Computed values

When ordered Sn₀.₇₅Ge₀.₂₅Se in Cmc2₁, orthorhombic is calculated with HSE06 (remark: doubtful: it includes the strain energy of another functional's geometry), the E_mix (ref. SnSe and GeSe, both Pnma) is 2.082 meV atom⁻¹.

When ordered Sn₀.₃₇₅Ge₀.₆₂₅Se in Cm, monoclinic is calculated with PBE0 (remark: doubtful: it includes the strain energy of another functional's geometry), the E_mix (ref. SnSe and GeSe, both Pnma) is 3.781 meV atom⁻¹.